r²SCAN+rVV10 run on NiNa2S2 (space group Cmc2_1, orthorhombic), (001) surface, no spin finished: surface formation energy = 0.4 J m-2
r²SCAN+rVV10 run on WSm3O6Cl3 (space group P6_3/m, hexagonal), (21-30) surface (remark: perhaps lowered by a distortion) finished: surface formation energy = 0.8 J m-2
r²SCAN+rVV10 run on In2Ba3O6 (space group I4/mmm, tetragonal), (100) surface finished: surface formation energy = 1.0 J m-2
r²SCAN+rVV10 run on P2Se5 (space group P2_1/c, monoclinic), (031) surface finished: surface formation energy = 0.2 J m-2
r²SCAN run on Cu2ZnSiSeS3 (space group Cm), (111) surface finished: surface formation energy = 0.6 J m-2
r²SCAN+rVV10 run on Sn2HgBeAs4 (space group I-42m, tetragonal), (103) surface finished: surface formation energy = 0.8 J m-2
r²SCAN run on WC-type VN (space group P-6m2, hexagonal), (11-21) surface finished: surface formation energy = 3.6 J m-2
r²SCAN run on cubic antiperovskite InMn3N, (100) surface finished: surface formation energy = 1.0 J m-2
r²SCAN run on Zr2Se3 (space group C2/m), (10-1) surface finished: surface formation energy = 0.5 J m-2
r²SCAN run on LaTaON2 (space group Fmmm), (010) surface finished: surface formation energy = 1.5 J m-2
r²SCAN+rVV10 run on InBiO2 (space group P6_3/mmc, hexagonal), (20-21) surface finished: surface formation energy = 1.0 J m-2
r²SCAN run on GaPdY2 (space group P2_1/m, monoclinic), (10-2) surface finished: surface formation energy = 1.2 J m-2
r²SCAN run on In3AgSr2 (space group Cm, monoclinic), (20-1) surface finished: surface formation energy = 0.5 J m-2
r²SCAN run on ScOsB2 (space group Pnma), (201) surface finished: surface formation energy = 2.6 J m-2
PBEsol run on half-Heusler PdMgSb, (100) surface finished: surface formation energy = 1.1 J m-2
r²SCAN+U run on MgMo2O4 (space group Fd-3m), (100) surface finished: surface formation energy = 1.7 J m-2
r²SCAN+U run on BaCaCrF7 (space group P21/c), (12-1) surface (remark: perhaps lowered by a distortion) finished: surface formation energy = 0.5 J m-2
r²SCAN+rVV10 run on Zn2CdO3 (space group Cc, monoclinic), (010) surface finished: surface formation energy = 1.2 J m-2
r²SCAN run on MgNaBO3 (space group C2/c, monoclinic), (011) surface finished: surface formation energy = 0.9 J m-2
r²SCAN run on MoGd2O6 (space group C2/c, monoclinic), (241) surface finished: surface formation energy = 1.0 J m-2
r²SCAN run on TiScGe4 (space group Amm2, orthorhombic), (100) surface (remark: perhaps lowered by a distortion) finished: surface formation energy = 1.1 J m-2
r²SCAN run on Zn11Ca (space group I4_1/amd, tetragonal), (100) surface finished: surface formation energy = 1.2 J m-2
r²SCAN run on Hf (space group Im-3m, cubic), (111) surface (remark: perhaps lowered by a distortion) finished: surface formation energy = 1.5 J m-2
r²SCAN run on CaIn2 (space group P63/mmc), (10-12) surface finished: surface formation energy = 0.8 J m-2
r²SCAN run on Mn4TbSi2 (space group P4_2/mnm, tetragonal), (221) surface finished: surface formation energy = 1.6 J m-2
r²SCAN run on Zr5N2 (space group C2/c, monoclinic), (11-1) surface finished: surface formation energy = 2.0 J m-2
r²SCAN run on RuZnLaSrO6 (space group Pc, monoclinic), (011) surface (remark: may be polar) finished: surface formation energy = 1.2 J m-2
r²SCAN run on Zr4Cu2In5 (space group P2/m), (100) surface finished: surface formation energy = 1.2 J m-2
r²SCAN run on monoclinic TiO, (010) surface finished: surface formation energy = 1.4 J m-2
r²SCAN run on FeNb2B2 (space group P4/mbm, tetragonal), (211) surface finished: surface formation energy = 3.2 J m-2
r²SCAN+rVV10 run on pseudobrookite-type TiGa2O5, (011) surface finished: surface formation energy = 1.0 J m-2
r²SCAN run on AgCu2AsS4 (space group I-42m), (111) surface (remark: may be polar) finished: surface formation energy = 0.4 J m-2